compound & case & method & remark & barrier to hop into a neighbouring Nb vacancy [eV] \\
\hline
amorphous NbN with one Nb atom replaced by In & site-averaged & r2SCAN & not checked against measurements; a learned potential made the glass; some hops end in hardly any well; sites were chosen for an easy hop of the host's atom & 0.56 \\